Computed values

Ni on N's site in Ti2CN in I41/amd (an ordered alloy) was studied in optB86b-vdW on r2SCAN geometries (remark: not checked against measurements), where its Ni impurity formation energy, referenced to bulk Ni and N2 equals 5.36 eV.
Within optB86b-vdW on r2SCAN geometries, substitutional Be on the N site (Be_N) in hexagonal NbN in No. 187 (remark: not checked against measurements) is found to have a Be impurity formation energy, referenced to bulk Be and N2 of 5.92 eV.
Substitutional Al on the Si site (Al_Si) in cubic NiSi2 in No. 225 (Δμ_i ≤ 0 and vacancy E_f ≥ 0 as the only bounds on the rich limits, no limits from other compounds) was studied in DFT (r2SCAN) (remark: not checked against measurements), where its heat of solution of bulk aluminum at the Ni-rich limit equals -1.10 eV and its heat of solution of bulk aluminum at the Si-rich limit equals -0.93 eV.
Ta on Si's site in Mo3Si in Pm-3n was studied in PBEsol on r2SCAN geometries (remark: not checked against measurements), where its dissolution energy of Ta with elemental bulk Ta and Si as reference states equals 2.17 eV.
One N2 molecule in TiSi2O6 in non-crystalline form (guest in the most stable position of one cell, its centre 2.55 Å from the nearest atom of the empty glass, nearest guest–host pair N–Ti at 2.40 Å) was studied in r2SCAN on r2SCAN+rVV10 geometries (remark: not checked against measurements; a learned potential made the glass), where its solution energy (relative to the free gas, negative if bound) equals 0.07 eV.
Mg interstitial in a-HfO2 (total charge +2, E_F halfway between the band edges, sample mean over cells with the metal at each cell's lowest-energy site) was studied in r2SCAN+rVV10 on r2SCAN geometries (remark: not checked against measurements; a learned potential made the glass; the glass settled further in some cells), where its E_sol (ref. bulk Mg) equals -2.97 eV and its insertion energy relative to an isolated Mg atom equals -4.78 eV.
One H2O molecule in CaMgSi2O6 in non-crystalline form (guest in the most stable position of one cell, its centre 1.84 Å from the nearest atom of the empty glass, nearest guest–host pair H–O at 1.55 Å) was studied in PBE0-D3(BJ) on r2SCAN+rVV10 geometries (remark: not checked against measurements; a learned potential made the glass; bonds of the glass change; for the intact gas, which may also react with the glass), where its solution energy (relative to the free gas, negative if bound) equals -1.33 eV.
Within PBEsol on rescaled r2SCAN geometries, the bound P–vacancy pair, with the vacancy on the Ti site, in tetragonal TiAl3 in No. 139 (P coordination: 3 Ti + 9 Al, one Al shifted from Al site to Ti site, includes vacancy creation, reference states: gaseous P2 for P, pure element for removed Ti) (remark: not checked against measurements) is found to have a dissolution energy neglecting zero-point vibrations of 0.39 eV and a solution energy including r2SCAN zero-point energy of 0.41 eV.
Within optB86b-vdW on r2SCAN geometries, substitutional Sn on the W site (Sn_W) in trigonal W2C in No. 162 (remark: not checked against measurements) is found to have a dissolution energy of Sn with elemental bulk Sn and W as reference states of 3.41 eV.
V on Ta's site in TaSi2 in P6222 was studied in RPBE on r2SCAN geometries (remark: not checked against measurements), where its dissolution energy of V with elemental bulk V and Ta as reference states equals 0.17 eV.
Substitutional K (K_Rh) in cubic Rh in No. 225 was studied in RPBE on r2SCAN geometries (remark: not checked against measurements), where its dissolution energy of K, referenced to bulk K equals 4.57 eV.
Within PBEsol on r2SCAN geometries, substitutional Ga on the B site (Ga_B) in hexagonal NbB2 in No. 191 (remark: not checked against measurements) is found to have a dissolution energy of Ga with elemental bulk Ga and B as reference states of 3.56 eV.
Within optB86b-vdW on r2SCAN geometries, substitutional Ga on the Mo site (Ga_Mo) in hexagonal MoP in No. 187 (remark: not checked against measurements) is found to have a dissolution energy of Ga with elemental bulk Ga and Mo as reference states of 3.45 eV.
Substitutional Ca on the vanadium site (Ca_V) in trigonal V2N in No. 162 (Δμ_i ≤ 0 and vacancy E_f ≥ 0 as the only bounds on the rich limits, no limits from other compounds) was studied in optB86b-vdW on r2SCAN geometries (remark: not checked against measurements), where its heat of solution of bulk calcium at the V-rich limit equals 2.91 eV and its heat of solution of bulk calcium at the N-rich limit equals 1.26 eV.
Within PBEsol on r2SCAN geometries, substitutional Au on the Si site (Au_Si) in orthorhombic TiSi2 in No. 63 (lowest-energy inequivalent site) (remark: not checked against measurements) is found to have a dissolution energy of Au with elemental bulk Au and Si as reference states of 0.32 eV.
Substitutional Ge on the C site (Ge_C) in cubic HfC in No. 225 was studied in DFT (r2SCAN) (remark: not checked against measurements), where its solution energy of Ge relative to bulk Ge and diamond equals 3.54 eV.
Substitutional Sn on the Al site (Sn_Al) in trigonal Ni2Al3 in No. 164 (lowest of the nonequivalent sites, elemental-reference or zero-vacancy-energy bounds for the rich limits, equilibrium with other compounds disregarded) was studied in DFT (r2SCAN) (remark: not checked against measurements), where its heat of solution of bulk tin at the Ni-rich limit equals -0.38 eV and its heat of solution of bulk tin at the Al-rich limit equals 0.69 eV.
Within PBEsol on r2SCAN geometries, substitutional Sb on the Si site (Sb_Si) in cubic RuSi in No. 221 (remark: not checked against measurements) is found to have a dissolution energy of Sb with elemental bulk Sb and Si as reference states of 2.93 eV.
an extra Ge atom in hydrogenated amorphous carbon (a-C:H) with 36% H (charge 0, mean over cells' lowest sites) was studied in DFT (r2SCAN) (remark: not checked against measurements; the glass is a bond-switching model; the glass settled further in some cells), where its E_sol (ref. bulk Ge) equals 1.95 eV and its insertion energy relative to an isolated Ge atom equals -1.92 eV.
The bound S–vacancy pair, with the vacancy on the Ta site, in cubic TaC in No. 225 (S at Ta vacancy, 5 Ta and 6 C neighbours, host C displaced off lattice sites, vacancy formation included, S from H2S releasing H2, elemental Ta reference) was studied in PBEsol on rescaled r2SCAN geometries (remark: not checked against measurements), where its dissolution energy neglecting zero-point vibrations equals 6.26 eV and its solution energy including r2SCAN zero-point energy equals 6.20 eV.
Ir interstitial in a-GeSe2 (total charge +1, E_F halfway between the band edges, sample mean over cells with the metal at each cell's lowest-energy site) was studied in DFT (r2SCAN) (remark: not checked against measurements; a learned potential made the glass; the guest binds to a flaw of the glass in some cells), where its E_sol (ref. bulk Ir) equals -0.41 eV and its insertion energy relative to an isolated Ir atom equals -7.51 eV.
Substitutional La on the Mo site (La_Mo) in orthorhombic Mo2C in No. 60 was studied in PBEsol on r2SCAN geometries (remark: not checked against measurements), where its dissolution energy of La with elemental bulk La and Mo as reference states equals 3.28 eV.
Ga on Co's site in CoSi2 in Fm-3m (rich limits set by the pure elements or spontaneous vacancies, ignoring other compounds) was studied in optB86b-vdW on r2SCAN geometries (remark: not checked against measurements), where its heat of solution of bulk gallium at the Co-rich limit equals 2.32 eV and its heat of solution of bulk gallium at the Si-rich limit equals 0.98 eV.
Within DFT (r2SCAN), Ti interstitial in a-SiO2 (total charge +3, E_F halfway between the band edges, sample mean over cells with the metal at each cell's lowest-energy site) (remark: not checked against measurements; a learned potential made the glass) is found to have an E_sol (ref. bulk Ti) of 3.60 eV and an insertion energy relative to an isolated Ti atom of -1.04 eV.
Substitutional Zn (Zn_Ti) in hexagonal Ti in No. 194 was studied in RPBE on r2SCAN geometries (remark: not checked against measurements), where its dissolution energy of Zn, referenced to bulk Zn equals -0.25 eV.
Interstitial B (B_i) in hexagonal Pd2Si in No. 189 (lowest-energy site, B referenced to B2H6 with H2 as by-product) was studied in r2SCAN+rVV10 on rescaled r2SCAN geometries (remark: not checked against measurements), where its dissolution energy neglecting zero-point vibrations equals 1.03 eV and its solution energy including r2SCAN zero-point energy equals 0.68 eV.
Interstitial Os in TiAlN2 in I41/amd (an ordered alloy) was studied in RPBE on r2SCAN geometries (remark: not checked against measurements), where its dissolution energy of Os, referenced to bulk Os equals 9.64 eV.
an extra Co atom in amorphous Ga2O3 (charge +3, Fermi level at mid-gap, mean over cells' lowest sites) was studied in HSE06 on r2SCAN geometries (remark: not checked against measurements; a learned potential made the glass), where its insertion energy relative to an isolated Co atom equals -5.13 eV.
an extra W atom in amorphous Al3O3N (charge 0, mean over cells' lowest sites) was studied in PBEsol on r2SCAN geometries (remark: not checked against measurements; a learned potential made the glass), where its E_sol (ref. bulk W) equals 5.48 eV and its insertion energy relative to an isolated W atom equals -3.67 eV.
Within DD-PBE0 on r2SCAN geometries, an extra Rh atom in amorphous GeSe (charge 0, mean over cells' lowest sites) (remark: not checked against measurements; a learned potential made the glass) is found to have an insertion energy relative to an isolated Rh atom of -5.97 eV.
Substitutional Cr on the Al site (Cr_Al) in cubic Mo3Al in No. 223 (Δμ_i ≤ 0 and vacancy E_f ≥ 0 as the only bounds on the rich limits, no limits from other compounds) was studied in RPBE on r2SCAN geometries (remark: not checked against measurements), where its heat of solution of bulk chromium at the Mo-rich limit equals 0.77 eV and its heat of solution of bulk chromium at the Al-rich limit equals 1.69 eV.
an excess Sn atom dissolved in P-doped SiO2 glass with P:Si of 1:8 (total charge +3, E_F halfway between the band edges, sample mean over cells with the metal at each cell's lowest-energy site) was studied in r2SCAN+rVV10 on r2SCAN geometries (remark: not checked against measurements; the glass is a bond-switching model; charge or spin leaves the guest in some cells), where its E_sol (ref. bulk Sn) equals 6.16 eV and its insertion energy relative to an isolated Sn atom equals 2.77 eV.